According to r²SCAN+D3(BJ), 2H-TaSe2 (uniaxial [1-100] strain of -1.6%) has a density of states within about 0.2 eV of the Fermi energy of 0.772 states/eV per atom, an E(ε) − E(0) of 2.592 meV atom⁻¹ and an axial stress under uniaxial loading (tensile positive) of -2.368 GPa.
According to PBEsol, YCuSnS3 [P21/m, monoclinic] has a unit cell dimension a of 3.883 Å, a b-axis lattice constant of 10.09 Å, a c of 6.620 Å, a crystallographic density Dx of 4.912 g/cm³, an average nearest-neighbor distance of 2.447 Å and a conventional-cell β of 106.6 °.
At the AM05 level, SiGe3C4 [P-43m] shows a mixing energy relative to SiC and GeC in the F-43m structure of 5.359 meV atom⁻¹.
At the r²SCAN level, SrPd2In [P63/mmc, hexagonal] (uniaxial [11-20] strain of -1%) shows a wavenumber of the lowest-lying optical phonon at the Brillouin zone centre (negative if imaginary) of 36.80 cm⁻¹.
According to r²SCAN+D3(BJ), HfTi2S6 [P-31m, trigonal] has a wavenumber of the lowest-lying optical phonon at the Brillouin zone centre (negative if imaginary) of 71.86 cm⁻¹.
At the HSE06 level, Zr2N [P-3m1, trigonal] shows a density of states within about 0.2 eV of the Fermi energy of 0.718 states/eV per atom and an average vF of 3.176 10⁵ m/s.
At the SCAN level, VSi [P213, cubic] shows an atomic volume of 13.0 Å3/atom.
At the vdW-DF2 level, SrZn2O3 [Immm, orthorhombic] (biaxial ε∥ = -1.5%, (001) plane) shows a calculated VBM–CBM gap of 1.29 eV.